Simulation summary

Fe3Co4Ga (P4/mmm), (100) surface; r²SCAN; adsorption energy of intact H2O (r²SCAN) -0.50 eV
tetragonal intermetallic Pt4Au5 (No. 139); r²SCAN; magnetization M 0.00 Bohr magnetons per atom
trigonal thallium palladium selenide (TlPd2Se3) (No. 164); GGA-PBEsol; B0 38 GPa
orthorhombic Zn12Sc24SiN12 (No. 38), no spin; r²SCAN; crystallographic density Dx 4.64 g/cc; cohesive energy of the solid 4.80 eV/atom; density of states at the Fermi level 0.469 per eV per atom
monoclinic calcium titanium tungsten oxide (Ca2TiWO6) (No. 14); r²SCAN; modulus of rigidity (G) 90 GPa; Young's modulus E 233 GPa
hexagonal tantalum sulfide (TaS) (No. 187); r2SCAN+rVV10; crystallographic density Dx 11.62 g/cc; formation energy ΔEcp relative to the most competing phases 215 meV/atom; cohesive energy of the solid 6.56 eV/atom; density of states at the Fermi level 0.58 per eV per atom [experiment: TaS (phase not stated): density = 9.2 g/cm³]
hexagonal intermetallic CaNi3Al2 (No. 191), (11-20) face, no spin; r2SCAN+rVV10; surface energy γ 1.83 J/m²
monoclinic magnesium iridium boride (Mg4Ir2B3) (No. 12); r²SCAN; magnetization M 0.00 Bohr magnetons per atom